Computed values

* amorphous ternary oxide containing gallium and zinc in a mole ratio of 1 to 5, Zn atom (bonded to 4 O; 3.26 Å from the defect) at an O vacancy holding one H (charge +1; as H on metal; the missing O was bonded to 5 Zn; nearest metals Zn at 1.9 Å, Zn at 2.3 Å, Zn at 2.3 Å, Zn at 2.4 Å and Zn at 2.7 Å): r2SCAN (remark: not checked against measurements; a learned potential made the glass; without the cell's charged background, about 0.2 eV higher per unit of positive charge; with the core hole its sign may differ) initial-state Zn 1s binding energy relative to the average for zinc in the defect-free film -0.62 eV, initial-state Zn 1s core-level binding energy shift relative to the same atom in the defect-free structure -0.16 eV